{"formula": "CoAl6", "sg": "I4/mmm", "case": "(100) surface, 7.0 Å film", "xc": "DFT (PBEsol)", "D(E) averaged from about 0.2 eV below to about 0.2 eV above EF [states/eV per atom]": 0.609}
{"formula": "trigonal Y₃ScIn₄Al₄N₁₂", "sg": "P3m1", "case": "neutral point defect V_In (site 1 of 2), 24-atom supercell, elemental reference states", "xc": "r2SCAN meta-GGA", "remark": "doubtful: the cell isn't fully relaxed", "defect formation enthalpy ΔHf [eV]": 5.02}
{"formula": "triclinic Sn₄Se₇S", "sg": "P1", "xc": "r2SCAN meta-GGA", "E_f [eV/atom]": -0.40}
{"formula": "1T-SnSSe", "xc": "PBEsol+D3", "volume [Å³/atom]": 23.2}
{"formula": "B2 CoGa", "sg": "Pm-3m", "case": "(110) surface, 6.1 Å film", "xc": "DFT (PBE)", "D(E) averaged from about 0.2 eV below to about 0.2 eV above EF [states/eV per atom]": 1.006}
{"formula": "trigonal In₃GaAl₂N₆", "sg": "P3m1", "case": "point defect Si_N (next to 3 Al and 1 In), sublattice concentration 1/18", "xc": "PW91", "calculated highest occupied to lowest unoccupied eigenvalue gap [eV]": 0.000}
{"formula": "MgZnI4", "sg": "P2/m", "xc": "rev-vdW-DF2", "highest zone-center phonon frequency of the computed cell [cm⁻¹]": 241.4, "mixing enthalpy with respect to P3̄m1 MgI₂ and P3̄m1 ZnI₂ [meV per atom]": 4.670}
{"formula": "orthorhombic PtNiSi₂(0 1 0) slab", "sg": "Pmc2₁", "case": "film thickness 17.6 Å", "xc": "DFT (PBE)", "γ_surf [J m-2]": 1.96}
{"formula": "trigonal TaWS₃Se", "sg": "P3m1", "case": "point defect As_Se, sublattice concentration 1/4", "xc": "r²SCAN+rVV10", "D(E) averaged from about 0.4 eV below to about 0.4 eV above EF [states/eV per atom]": 0.502}
{"formula": "hexagonal TaMoS₂Te₂", "sg": "P6̄m2", "case": "point defect Sb_Ta, sublattice concentration 1/4", "xc": "PBE+D3(BJ)", "D(E) averaged from about 0.4 eV below to about 0.4 eV above EF [states/eV per atom]": 0.340}
{"formula": "monoclinic CdSn₂O₃(1 0 0) slab", "sg": "C2/m", "case": "film thickness 13.7 Å", "xc": "r2SCAN meta-GGA", "γ_surf [J m-2]": 0.64}
{"formula": "orthorhombic WMo(0 1 0) slab", "sg": "Imma", "case": "film thickness 8.9 Å", "xc": "DFT (PBE)", "remark": "doubtful: it includes the strain energy of another functional's geometry", "γ_surf [J m-2]": 3.10}
{"formula": "rhombohedral K₄NaCl₅", "sg": "R3̄m", "case": "point defect Te_Cl (site 2 of 3), sublattice concentration 1/15", "xc": "DFT (PBE)", "cell parameter a [angstrom]": 4.423, "unit-cell edge length c [angstrom]": 55.35, "avg. dopant–NN distance (6 neighbors) [angstrom]": 3.417, "per-atom volume change ΔV/V0 [%]": 3.162}
{"formula": "rutile VO2", "sg": "P42/mnm", "xc": "DFT (PBE)", "D(E) averaged from about 0.2 eV below to about 0.2 eV above EF [states/eV per atom]": 0.504, "spin polarisation near the Fermi level [%]": 99.25, "largest local magnetic moment (spin contribution) [μB]": 1.040}
{"formula": "rhombohedral CaMg₄O₅", "sg": "R3̄m", "xc": "MACE-MPA-0+D3(BJ) (machine-learned potential)", "bulk elastic modulus [GPa]": 151}
{"formula": "InGaSe2", "sg": "P63mc", "case": "sheet, 3 layers", "xc": "PBE+D3(BJ)", "energy of cleavage [J m-2]": 0.30}
{"formula": "tetragonal B₂PAs", "sg": "P4̄m2", "case": "neutral point defect V_B, 32-atom supercell, elemental reference states", "xc": "r2SCAN meta-GGA", "defect formation enthalpy ΔHf [eV]": 3.40}
{"formula": "tetragonal SnGeO₄(0 0 1) slab", "sg": "P4̄2₁m", "case": "film thickness 6.1 Å", "xc": "MACE-MPA-0 (machine-learned potential)", "γ_surf [J m-2]": 0.90}
{"formula": "rhombohedral GaAl₃AsSb₃(112̄0) slab", "sg": "R3m", "case": "film thickness 10.8 Å", "xc": "DFT (PBE)", "ionization potential (IP) [eV]": 4.83}
{"formula": "rhombohedral TaNbC₂", "sg": "R3̄m", "case": "neutral point defect V_C, 28-atom supercell, elemental reference states", "xc": "PET-OMAD-S (machine-learned potential)", "defect formation enthalpy ΔHf [eV]": 0.13}
{"formula": "cubic Co₄Al₃Fe", "sg": "Im3̄m", "case": "neutral point defect Co_Al, supercell of 32 atoms", "xc": "DFT (PBEsol)", "D(E) averaged from about 0.4 eV below to about 0.4 eV above EF [states/eV per atom]": 0.610, "spin polarisation near the Fermi level [%]": -5.31, "net μ_spin per cell [μB]": 24.43, "largest local magnetic moment (spin contribution) [μB]": 2.691}
{"formula": "1T-PtS₂", "sg": "P3̄m1", "case": "2D slab, 4-layer slab", "xc": "HSE06@PBE", "ionization potential (IP) [eV]": 5.87}
{"formula": "trigonal CdHgZnTe₃(112̄0) slab", "sg": "P3m1", "case": "film thickness 6.7 Å", "xc": "DFT (PBEsol)", "CBM depth below vacuum [eV]": 3.83}
{"formula": "tetragonal NaYBi(1 0 0) slab", "sg": "I4/mmm", "case": "film thickness 9.6 Å", "xc": "DFT (PBE)", "D(E) averaged from about 0.2 eV below to about 0.2 eV above EF [states/eV per atom]": 0.786}